Calculated properties

According to rev-vdW-DF2, Ta₂Sn₃S₁₀ in P3̄m1 (keeping the Ta₂Sn₃Se₁₀ lattice) has an electronic DOS in a window of about ±0.4 eV centered on the Fermi energy of 0.343 states/eV per atom.
According to r2SCAN+SOC, PtCu₁₅ in P6̄m2 has an electronic DOS in a window of about ±0.4 eV centered on the Fermi energy of 0.344 states/eV per atom.
At the r2SCAN level, BaLuFe4O7 in I-4 shows an electronic DOS in a window of about ±0.4 eV centered on the Fermi energy of 0.342 states/eV per atom, an electron spin polarization in an energy window around EF of -100 % and a highest spin magnetic moment among all atomic sites of 3.720 μ_B.
At the HISS level, Ni8B3C in P422 (-1.2% biaxial strain in the (110) plane) shows an electronic DOS in a window of about ±0.4 eV centered on the Fermi energy of 0.325 states/eV per atom, an energy relative to the unstrained structure of 3.524 meV per atom and an average in-plane stress (σxx + σyy)/2 (tensile > 0) of -5.776 GPa.
At the r2SCAN level, Sc₄Co₂PdZn in R3̄m (treated as non-magnetic) shows an electronic DOS in a window of about ±0.4 eV centered on the Fermi energy of 0.610 states/eV per atom.
At the PBEsol level, AgCrF₅ in Immm (treated as non-magnetic) (remark: doubtful: the average over energy may be far from the value at the Fermi level itself, and can even change the other way) shows an electronic DOS in a window of about ±0.4 eV centered on the Fermi energy of 1.041 states/eV per atom.
According to PBEsol, Pt₉AuSn₂ in P4/mmm has an electronic DOS in a window of about ±0.4 eV centered on the Fermi energy of 0.785 states/eV per atom.
At the PBEsol level, ordered Ni₂Si₀.₅Ge₀.₅ in Pmn2₁ shows an electronic DOS in a window of about ±0.4 eV centered on the Fermi energy of 0.437 states/eV per atom, a modulus of rigidity (Hill average) of 60.31 GPa, a Young's modulus (Voigt–Reuss–Hill average) of 164.8 GPa, a ν (Hill average) of 0.366, a longitudinal wave speed cL in a polycrystal of 5.823 km/s and an isotropic aggregate VS of 2.678 km/s.